DFT results

HSE06 gives iron replacing gallium (Fe_{Ga}) in wurtzite GaN (#186) (remark: this method missed its lab check) a lowest stable charge state q of -1 e.
DD-RSH-CAM gives aluminum replacing gallium (Al_{Ga}) in Ga1 In1 O4 Zn1 (#160) a lowest stable charge state q of 0.00 e.
r2SCAN with HSE06 band edges gives interstitial Ni in GaAl7N8 (Cm) (an ordered alloy) (remark: a lower state may be missing; a charge may not be stable) a lowest stable charge state q of -2 e.
DD-RSH-CAM predicts that lithium replacing molybdenum (Li_{Mo}) in 2H-MoS2 (remark: a lower state may be missing) has a lowest stable charge state q of -2 e.
HSE06 gives vanadium replacing tantalum in B-Ta2O5 (#15) (remark: a charge may not be stable; this method missed its lab check) a lowest stable charge state q of -3 e.
r2SCAN with HSE06 band edges gives manganese replacing zirconium (Mn_{Zr}) in O2 Zr1 (#29) (remark: a further charge may be stable; this method missed its lab check) a lowest stable charge state q of -2 e.
DD-RSH-CAM predicts that Ca on W's site in 2H-WSe2 (P63/mmc) (remark: a charge may not be stable; a further charge may be stable) has a lowest stable charge state q of -2 e.
HSE06 predicts that the boron interstitial (B_{i}) in C (#227) (remark: a lower state may be missing; the guest may have taken a host atom's site; this method missed its lab check) has a lowest stable charge state q of -2 e.
DD-RSH-CAM gives the phosphorus interstitial (P_{i}) in yttrium aluminum garnet (Y3Al5O12) (remark: a lower state may be missing; the guest may have taken a host atom's site; this method missed its lab check) a lowest stable charge state q of -3 e.
DD-RSH-CAM predicts that the aluminum interstitial (Al_{i}) in ZB GaAs (remark: a lower state may be missing; this method missed its lab check) has a lowest stable charge state q of 0.00 e.
DD-RSH-CAM gives interstitial Cu in zinc-blende GaSb (F-43m) (remark: a lower state may be missing; the guest may have taken a host atom's site; this method missed its lab check) a lowest stable charge state q of -1 e.
r2SCAN with HSE06 band edges gives rhodium replacing gallium (Rh_{Ga}) in monoclinic Ga2O3 (Wyckoff letter i, multiplicity 4, bonded to 6 O, mean bond length 2.00 Å) a lowest stable charge state q of 0.00 e.
HSE06 predicts that aluminum replacing silicon (Al_{Si}) in sinoite (Si2ON2) (remark: a lower state may be missing; a further charge may be stable; not checked against measurements) has a lowest stable charge state q of -1 e.
r2SCAN with HSE06 band edges predicts that Br on Ge's site in diamond-cubic Ge (Fd-3m) (remark: a further charge may be stable; this method missed its lab check) has a lowest stable charge state q of -1 e.
DD-RSH-CAM gives rhenium replacing zinc (Re_{Zn}) in sphalerite ZnTe a lowest stable charge state q of -2 e.
HSE06 predicts that interstitial Ru in anatase TiO2 (I41/amd) (remark: a lower state may be missing; a further charge may be stable; this method missed its lab check) has a lowest stable charge state q of 0.00 e.
r2SCAN with HSE06 band edges gives ruthenium replacing silicon (Ru_{Si}) in 4H-SiC (substitutional site 2b, coordination number 4 with C ligands, mean bond length at the site 1.89 Å) a lowest stable charge state q of -1 e.
DD-RSH-CAM predicts that molybdenum replacing lead (Mo_{Pb}) in ordered PbZr0.5Ti0.5O3 (#160) (3a site, CN = 9 (O), d_avg = 2.77 Å) (remark: a lower state may be missing; the carriers may be the host's own; a charge may not be stable; a further charge may be stable) has a lowest stable charge state q of -4 e.
HSE06 predicts that platinum replacing yttrium (Pt_{Y}) in cubic Y2O3 (Wyckoff 24d, CN = 6 (O), d_avg = 2.28 Å) has a lowest stable charge state q of -3 e.
DD-RSH-CAM gives the iron interstitial (Fe_{i}) in zinc-blende BP (remark: a lower state may be missing; this method missed its lab check) a lowest stable charge state q of 0.00 e.
r2SCAN+rVV10 with HSE06 band edges gives the chromium interstitial (Cr_{i}) in Al1 Sb1 (#216) (remark: a lower state may be missing; the guest may have taken a host atom's site; a further charge may be stable) a lowest stable charge state q of -1 e.
DD-RSH-CAM predicts that the zinc interstitial (Zn_{i}) in alpha-Si3N4 (remark: a lower state may be missing; the guest may have taken a host atom's site; a further charge may be stable; the carriers may be the host's own; a charge may not be stable; this method missed its lab check) has a lowest stable charge state q of -4 e.
r2SCAN with HSE06 band edges gives Cr on Sc's site in cubic Sc2O3 (Ia-3) (on the 8a site with 6 O neighbours at a mean 2.12 Å) (remark: this method missed its lab check) a lowest stable charge state q of -1 e.
HSE06 predicts that silver replacing gallium (Ag_{Ga}) in CuAu-ordered Ga0.5Al0.5As (#115) (ordered alloy) has a lowest stable charge state q of -2 e.
DD-RSH-CAM gives the boron interstitial (B_{i}) in ordered Hf0.5Zr0.5O2 (#65) (remark: a lower state may be missing; the carriers may be the host's own; a charge may not be stable; this method missed its lab check) a lowest stable charge state q of -5 e.
HSE06 gives Au on W's site in 2H-WS2 (P63/mmc) (remark: a charge may not be stable; a lower state may be missing) a lowest stable charge state q of -2 e.
r2SCAN with HSE06 band edges predicts that P on O's site in B-Nb2O5 (C2/c) (on the 4e site with 2 Nb neighbours at a mean 1.93 Å) (remark: a lower state may be missing; a further charge may be stable; this method missed its lab check) has a lowest stable charge state q of -1 e.
DD-RSH-CAM predicts that a substitutional vanadium dopant in diamond cubic Si (#227) (remark: this method missed its lab check) has a lowest stable charge state q of -1 e.
r2SCAN with HSE06 band edges gives interstitial F in rhombohedral BaTiO3 (R3m) (remark: a lower state may be missing) a lowest stable charge state q of -1 e.
HSE06 predicts that the silver interstitial (Ag_{i}) in quartz (SiO2) (#154) (remark: a lower state may be missing; this method missed its lab check) has a lowest stable charge state q of -1 e.
HSE06 predicts that selenium replacing silicon (Se_{Si}) in beta-MoSi2 (remark: this method missed its lab check) has a lowest stable charge state q of 0.00 e.
HSE06 predicts that the ruthenium interstitial (Ru_{i}) in anosovite-type Ta3N5 (remark: a lower state may be missing; a further charge may be stable; this method missed its lab check) has a lowest stable charge state q of 0.00 e.